Calculated properties

RPBE predicts that diffusion of germanium in bulk rhodium (remark: the same calculation in r2SCAN missed its lab check) has a relative energy of substitutional Ge, referenced to the most stable Ge state there of 0.00 eV and a ΔE(Ge_Rh–V_Rh) vs. the lowest-energy Ge configuration there of 1.49 eV.